With r2SCAN meta-GGA, we obtain for diffusion of the pair of substitutional Sb and a vacancy on Si sites along the coincidence interface of C54 TiSi2(001) with Si-terminated 3C-SiC(111) (3 surface cells matched to 7, twisted by 10.7°, SiC under 1.6% and 1% strain, shortest axis taken as a and longest as c) (remark: this method missed its lab check; an idealized interface) a segregation energy from the same defect in bulk TiSi2 (negative if bound) of -2.08 eV. Calculations on diffusion of the pair of substitutional Zn and a vacancy on Si sites along the (011) twin boundary in C54 TiSi2 (with a the shortest axis and c the longest) with RPBE (remark: not checked against measurements) yield a segregation energy from the same defect in bulk TiSi2 (negative if bound) of -0.47 eV.